DFT results

elementary step Si2H6* → SiH3SiH2* + H* on the Si termination of tetragonal WSi2(112) at 6.4 nm⁻² Br precoverage, 1.24 nm² cell; optB88-vdW//rev-vdW-DF2 (remark: the same calculation in rev-vdW-DF2 missed its lab check on clean surfaces' barriers; the surface itself rearranges; the layer has a lower arrangement that the search missed; the saddle has no imaginary mode on a rigid slab; the saddle is mainly another motion than the bond's breaking); E_a from the adsorbed reactant 1.16 eV